DFT results

Calculations on Sn(NMe2)4 adsorbed on bare Mo(110) (molecular adsorbate, areal density 0.89 nm⁻²) with rev-vdW-DF2 (remark: at best metastable, as a reacted form is lower in r2SCAN+rVV10) yield a d_min(N_ads-Mo_surf) of 2.22 Å. With LAK on r2SCAN geometries, we obtain for an O atom (bonded to 1 In, 1 Ga and 1 Zn; 3.56 Å from the defect) at an O vacancy (charge 0; the missing O was bonded to 1 Ga and 3 Zn; nearest metals Ga at 1.6 Å, Zn at 1.7 Å, Zn at 2.5 Å, Zn at 2.6 Å and Zn at 3.7 Å) in InGaZnO4 in a low-density amorphous state at 5.24 g/cm³ (remark: such values missed their lab check; a learned potential made the glass) a ¹⁷O quadrupolar coupling constant C_Q of 4.42 MHz. Calculations on an In atom (bonded to 5 O; to 6 O without the defect; 3.95 Å from the defect) at interstitial H (charge -1; as a hydroxyl; nearest metals In at 2.7 Å, In at 2.8 Å, In at 2.9 Å, In at 3.0 Å and Zn at 3.1 Å) in amorphous In-Ga-Zn oxide (In:Ga:Zn = 3:1:1) with r2SCAN (remark: not checked against measurements; a learned potential made the glass; metals trap two of the electrons, and in HSE06 such forms are almost never as stable as charge +1; includes a lasting rearrangement of the glass; without the cell's charged background, about 0.2 eV higher per unit of positive charge; with the core hole its sign may differ) yield an initial-state chemical shift of the In 1s binding energy from its mean in the defect-free film of 0.00 eV and an initial-state In 1s core-level binding energy shift relative to the same atom in the defect-free structure of 0.16 eV. With RPBE, we obtain for Ti at the Mo(110)/TaN(0001) coincidence interface with Ta-terminated WC-type TaN (interfacial solute density of one atom per 1.05 nm², 15:14 surface cells in coincidence at 0.4°, TaN side strained by 1.4% and -0.7%) (remark: not checked against measurements; an idealized interface, with no sites tried inside the TaN) a segregation energy at the most stable site, relative to a substitutional site in bulk Mo (negative = favorable segregation) of 0.12 eV. With HSE06 on r2SCAN+rVV10 geometries, we obtain for wurtzite Ga0.75Sc0.25N with Gd on 2.08% of the cation sites (stress-free, one quasi-random Ga35Sc12GdN48 cell, uniform polarization reversal through the layered hexagonal structure) (remark: not checked against measurements) a switching barrier Eb of 269.4 meV per formula unit. Calculations on the polar Pca2₁ phase of ZrO2 with 6.25 cat.% La and compensating vacancies on 1.56% of O sites (Zr30La2O63 SQS (one configuration), (001) film, in-plane strain -2% biaxial, single domain, long axis labelled 1, polarization axis labelled 3 with its sense taken from the fluorite parent) with PBEsol (remark: not checked against measurements) yield a 31 component of the piezoelectric stress tensor e of -0.74 C/m2, a 32 component of the piezoelectric stress tensor e of -1.95 C/m2, a 15 component of the piezoelectric stress tensor e of -0.05 C/m2 and a 24 component of the piezoelectric stress tensor e of 0.87 C/m2. Calculations on the gas-phase reaction Fe(C6H6)(chd) → Fe(chd) + C6H6 (chd: 1,3-cyclohexadiene) with PBE0-D3(BJ) yield a min. d(Fe-C) to the dissociating ligand, reactant structure of 2.048 Å, an upper end of the range of Fe–C distances to the leaving ligand in the optimized reactant structure of 2.078 Å, a total Mayer-Wiberg bond order to the leaving ligand of 1.82, a net Bader charge on the leaving group in the reactant of -0.26 e and a ΔE_elec for dissociation into unrelaxed fragments of 237 kJ mol⁻¹. Calculations on Cu occupying the Al sublattice at the Σ9 (221)[1-10] symmetric tilt boundary of CsCl-structured NiAl (4.06 at/nm² of solute) with PBEsol + Landauer transport (remark: the same calculation in r2SCAN missed its lab check on pure metals' clean boundaries; a lower structure may exist; may not be converged) yield an increase in resistance-area product over the clean boundary of 0.020 fΩ m², a specific resistance of 1.08 fΩ m², an average probability of electron reflection of 53.4 % and a G/A (Landauer) of 0.4960 ×10¹⁵ S/m². Calculations on the transition state of the gas-phase oxidative addition Rh(EtCp)(CO) + NH3 → RhH(EtCp)(NH2)(CO) (singlet path) with ωB97X-D3(BJ) yield an imaginary-mode wavenumber (magnitude) of 1066 cm^-1 and a total Hirshfeld charge of the reactant 1 fragment of 0.13 e. With PBE0-D3(BJ), we obtain for the gas-phase reaction SnH2(thf) → SnH2 + THF (thf: tetrahydrofuran) a d(Sn-O) to the leaving ligand in the reactant of 2.344 Å, a total Mayer-Wiberg bond order to the leaving ligand of 0.31, a compliance-based force constant of the bond that breaks of 62 N/m, a net Bader charge on the leaving group in the reactant of 0.04 e and a ΔE_elec for dissociation into unrelaxed fragments of 81 kJ mol⁻¹. Calculations on HF-mediated Si–N bond cleavage in the Si(NH2)3-N(SiH3)2 cluster model of SiN_x in water (microsolvated by 3 extra waters, 1 mol/L etchant, associative route) with ωB97M-V/C-PCM//B3LYP-D4 (remark: this method missed its lab check; in ωB97M-V/SMD it lies below a neighboring minimum, so is no barrier from that side) yield a free-energy difference at 25 °C (fifth transition state, with Si–N cleavage, minus separated reactants) of 14.8 kJ mol⁻¹. Calculations on H/In2O3(111) (bixbyite, 2.3 atoms nm⁻² adsorbed on the clean surface) (1.78 nm² supercell) with r2SCAN+rVV10 (remark: electrons probably enter the slab's conduction band, so it's sensitive to the cell and method; from a provisional projection) yield an avg. ICOHP (In–O back bonds, intact), before modification, surface In binding 1 added H of -3.87 eV and a mean ICOHP of the intact In–O back bonds after modification, for surface In bonded to 1 added H of -2.93 eV. With LDA, we obtain for Dy:HfO2 in the antipolar Pbca phase, 12.5 cation% Dy, with compensating V_O on 3.12% of O sites (zero pressure, one Hf28Dy4O62 SQS) (remark: not checked against measurements) an energy relative to the polar orthorhombic Pca2_1 phase of -2.7 meV per formula unit. Calculations on the 12 Zn atoms in amorphous multicomponent oxide with In, Ga and Zn cations in a mole ratio of 4:1:1 (defect-free, melt-quenched sample 1) with r2SCAN (remark: not checked against measurements; a learned potential made the glass) yield a standard deviation of per-atom Zn 1s binding-energy shifts in the initial-state approximation of 0.27 eV, a minimum minus mean Zn 1s binding energy in the initial-state approximation of -0.33 eV and a max. initial-state Zn 1s BE shift (vs. the mean of these Zn atoms) of 0.42 eV. With optB88-vdW//r2SCAN+rVV10, we obtain for the reaction RuCp2 → Ru(C5H5)* + C5H5* (RuCp2 = bis(cyclopentadienyl)ruthenium) on Ru(0001), with a quarter layer of O in hcp hollows (2×2) (1.01 nm² cell) (remark: r2SCAN+rVV10 missed its lab check on barriers; the saddle covers only part of the step) an activation barrier from the adsorbed state of 0.93 eV and an apparent barrier (transition state vs. separated reactants) of -0.04 eV. Calculations on the aqueous cleavage of the Zn-O bond of Zn(OH)(H2O)2-OSn(OH)3 (a cluster model of an oxide of In, Ga, Zn or Sn, such as IGZO or ITO) by HF2⁻ (3 further explicit waters, etchant at 1 mol/L, a path on which the metal first binds the new group) with r2SCAN-D4/SMD//B3LYP-D4 (remark: this method missed its lab check; includes the metal's uptake of water; the metal may hold too few waters; forms with a further bridge, which can be much lower, were left out) yield a relative Gibbs energy of the post-reaction complex (25 °C, separated reactants as zero) of -104.8 kJ mol⁻¹. With r2SCAN+rVV10//rev-vdW-DF2, we obtain for the O-transfer step from adsorbed HCOOH to the Ir(111) surface, HCOOH* → CHOH* + O* (remark: not checked against measurements) a ΔE_rxn (species adsorbed separately) of 0.10 eV. With HSE06, we obtain for a complex of H at an interstitial site and a N vacancy defect (H_i–v_N) in beta-silicon nitride (charge -1, spin 1/2, on the N site with 3 Si at a mean 1.74 Å, about C1 symmetry, nucleus: Si with 3 N at 1.79 to 1.82 Å, 2.79 Å from the atom with the most spin) (remark: this charge is never the stable one; the isotropic part lacks core polarization) an A_iso(²⁹Si) of 46.1 MHz and an axial spin-dipolar term b of the ²⁹Si A-tensor (A∥ = a_iso + 2b) of -11.6 MHz. Calculations on gas-phase dissociative attachment (e + AlCl2(OH2) → H2O + AlCl2⁻) with CCSD(T)//ωB97X-D3(BJ) (remark: not checked against measurements) yield a 0 K thermochemical limit for the reaction of -1.53 eV. With rev-vdW-DF2, we obtain for the decomposition PH2* → PH* + H* over Si-terminated PtSi(011), indexed with b < a < c (remark: the barrier may be too low, as DFT didn't follow the whole path) a dTS(P-H), breaking bond of 2.15 Å, a magnitude of the TS imaginary frequency with the slab atoms held fixed of 260 cm^-1, a Q_ads^TS (Bader, net) of -0.37 e and a zero-point energy correction to the forward activation energy of -0.06 eV. With PBEsol ΔSCF on HSE06 geometries, we obtain for an O atom (bonded to 1 H at 0.99 Å, 1 Ga at 1.89 Å, 1 In at 2.15 Å and 1 Zn at 2.27 Å; bonded to the added H; 1.4 Å into the amorphous InGaZnO4 from the interface) at an O vacancy with added 2 H (charge +2; 1.0 Å into the amorphous SiO2 from the interface) in a stack of amorphous SiO2 on amorphous InGaZnO4 (remark: atoms' shifts narrowly missed their lab check; one small model of the interface; includes a wider rearrangement of the stack) a change in the same atom's O 1s binding energy on introducing the defect of 1.89 eV, an initial-state O 1s binding energy shift relative to the same atom in the defect-free structure of 1.21 eV and a ΔEB^final(O 1s), screening term only, vs. the same atom without the defect of 0.68 eV. Calculations on F on O's site next to interstitial F in monoclinic HfO2 in P21/c (charge -1, spin 1/2, on the O site with 3 Hf at a mean 2.08 Å, about C1 symmetry) with PBEsol on HSE06 geometries yield a summed spin population Σρ(F) of 0.01 electrons, a summed spin population Σρ(Hf) of 0.64 electrons and a summed spin population Σρ(O) of 0.35 electrons. With r2SCAN, we obtain for V_O near the a-HfO2/a-InGa3Zn2O8 interface (interface 1, depth 0.7 Å into a-InGa3Zn2O8, CN(Ga) = 1, CN(Hf) = 1, CN(Zn) = 1, Fermi energy at the a-InGa3Zn2O8 VBM, molecular O2 as reference) (remark: one site in one model; not checked against measurements) a formation energy (q = 0) of 3.39 eV. Calculations on an O atom (bonded to 3 In and 1 Zn; 2.85 Å from the defect) at an O vacancy (charge 0; the missing O was bonded to 3 In; nearest metals In at 1.4 Å, In at 2.1 Å, In at 2.4 Å, In at 3.3 Å and In at 3.3 Å) in amorphous In-Zn-O with In:Zn = 2:1 with HSE06 on r2SCAN geometries (remark: such values missed their lab check; a learned potential made the glass) yield a ¹⁷O quadrupolar coupling constant C_Q of 2.39 MHz. Calculations on a complex of the O self-interstitial and a substitutional Ge impurity at the Zr site (O_i–Ge_Zr) in monoclinic zirconia (most stable geometry for each charge state) with DD-r2SCAN (remark: not checked against measurements) yield a lowest principal elastic dipole moment at charge 0 (positive sign: defect expands the lattice) of -0.2 eV, a second-largest principal component of the elastic dipole tensor for charge state 0 (positive if the defect expands the lattice) of 13.5 eV and a largest eigenvalue of the defect force-dipole tensor at charge 0 (positive when the defect expands the lattice) of 15.4 eV. With PBEsol on rescaled r2SCAN geometries, we obtain for O interstitial migration in titanium aluminide in No. 123 (remark: not checked against measurements; run without spin, though r2SCAN would give the crystal moments; a lower path may have been missed; reaching this path from the most stable site may cost more) an activation barrier for 3D migration neglecting zero-point vibrational energy of 1.39 eV and an Em for 3D diffusion (incl. r2SCAN ZPE) of 1.37 eV. Calculations on the reaction TiI* → Ti* + I* on Si-terminated C54-TiSi2(111) precovered with 8.8 Si per nm² (supercell area of 1.36 nm²) with harmonic transition-state theory on RPBE//rev-vdW-DF2 (remark: no saddle was found on the path) yield a log10 of the rate constant of the forward reaction in s⁻¹ at 200 °C of 3.0, a log10 of the rate constant of the forward reaction in s⁻¹ at 300 °C of 4.8, a log10 of the rate constant of the forward reaction in s⁻¹ at 400 °C of 6.1 and a log10 of the backward rate constant in site⁻¹ s⁻¹ at 300 °C and unit coverages of 11.5. With r2SCAN+rVV10, we obtain for a neutral Sb atom on P's site in H-terminated InP(001)-(2×2) (1.39 nm² periodic cell with one H atom on every dimer) a mean length of the Sb atom's bonds to the host (in the top atomic layer (a covered site)) of 2.75 Å, a mean length of the Sb atom's bonds to the host (in the top atomic layer (a threefold site next to one anion)) of 2.75 Å, an average bond distance ⟨r⟩ to the surrounding host atoms for Sb in the third atomic plane of 2.80 Å, a mean length of the Sb atom's bonds to the host (in the fifth atomic layer) of 2.75 Å, a mean length of the Sb atom's bonds to the host (in the seventh atomic layer) of 2.76 Å and a mean length of the Sb atom's bonds to the host (in the ninth atomic layer) of 2.75 Å. Calculations on gaseous AlH(SH) (name: hydrido(sulfanyl)aluminium) with ωB97M-V//ωB97X-D3(BJ) yield an Al(3p) character of the attached electron's orbital at the anion's equilibrium geometry of 40 %, an Al(3s) character of the attached electron's orbital at the anion's equilibrium geometry of 36 %, a H(1s) character of the attached electron's orbital at the anion's equilibrium geometry of 10 %, a S(3p) character of the attached electron's orbital at the anion's equilibrium geometry of 9 %, a contribution from outside the free atoms' occupied shells to the extra electron's orbital in the optimised anion of 5 % and a r_rms of the extra electron's orbital in the relaxed anion of 2.1 Å. With r2SCAN, we obtain for germanium in No. 227 (stretched along [110], otherwise unconstrained) a d(Ge–Ge) (most elongated Ge–Ge bond, tensile strain ε = 0%) of 2.460 Å, a d(Ge–Ge) (most elongated Ge–Ge bond, tensile strain ε = 1%) of 2.470 Å, a d(Ge–Ge) (most elongated Ge–Ge bond, tensile strain ε = 2.5%) of 2.484 Å, a d(Ge–Ge) (most elongated Ge–Ge bond, tensile strain ε = 5%) of 2.510 Å, a d(Ge–Ge) (most elongated Ge–Ge bond, tensile strain ε = 7.5%) of 2.537 Å and a d(Ge–Ge) (most elongated Ge–Ge bond, tensile strain ε = 10%) of 2.564 Å. With r2SCAN, we obtain for an In atom (neighbours O at 2.02, 2.11, 2.11, 2.25, 2.27 and 2.37 Å; nearest metal Ga at 2.93 Å) in amorphous multicomponent oxide with In, Ga and Zn cations in a mole ratio of 1:3:6 (defect-free, melt-quenched sample 3) (remark: not checked against measurements; a learned potential made the glass) an initial-state chemical shift of the In 1s binding energy from its mean in the defect-free film of -0.06 eV. With r2SCAN+rVV10, we obtain for one HF molecule in amorphous SiO2 (low density) (closest guest–host pair H···O at 1.93 Å, in one cell's bottleneck, bounded by a ring of 11 Si plus 11 O and centred 2.77 Å from the nearest atom of the glass without the guest) (remark: the glass is a bond-switching model; one of the path's saddles is unconfirmed, so the barrier may be too low; a lower path may be missing) a site-to-site jump distance across the barrier of 2.5 Å, a maximum displacement of any glass atom between the initial and final states of the hop of 0.3 Å, a diffusion barrier of that individual hop from its less stable site, with coarser settings of 0.09 eV and a single-jump Ea from the more stable side (coarser settings) of 0.11 eV.